Simulation summary

DFT (PBEsol) gives In3AsP2 (space group Cmc21, orthorhombic) a reciprocal of the direction-averaged inverse hole effective mass of 0.078 m0.

DFT (LDA) gives an atomically thin sheet of PtS2 (space group P-3m1, trigonal) (thickness of 3 layers) a valence band maximum below the vacuum level of 5.61 eV.

DFT (PBEsol) gives a zirconium-for-lanthanum substitution in rock salt LaAs (space group Fm-3m, cubic) (1 in every 27 substituted) a unit cell dimension a of 6.082 angstrom, an average distance from the dopant site to its 6 nearest neighbors of 2.854 angstrom and a ΔV/V (per-atom volumes) of -1.412 %.

PBEsol+D3 gives the (100) surface of GeSiO4 (space group P-421m) (6.5 Å film) (remark: doubtful: it includes the strain energy of another functional's geometry) a surface formation energy of 1.45 J/m^2.

DFT (PBE) gives ordered Al0.25In0.75P (space group P-43m, cubic) a ΔEf of -0.32 eV/atom.

DFT (PBE) predicts that a neutral native nitrogen interstitial in In4Ga3AlN8 (space group P-4, tetragonal) (32-atom simulation cell) has a computed widest band gap in the vicinity of the Fermi level of 0.244 eV and a computed highest occupied to lowest unoccupied eigenvalue gap of 0.000 eV.

DFT (PBE) predicts that a (110) slab of ordered Hf0.5Ti0.5Si2 (space group F222, orthorhombic) (thickness t = 4.3 Å) has a N(E) within ~0.2 eV of EF of 0.502 states/eV per atom.

DFT (r2SCAN) gives Bi2Sb2SeSTe4 (space group Cm, monoclinic) a reciprocal of the direction-averaged inverse hole effective mass of 0.433 m0 and an alloy formation enthalpy from the Cm parent compounds BiSbSeTe2 and BiSbSTe2 of 2.107 meV atom⁻¹.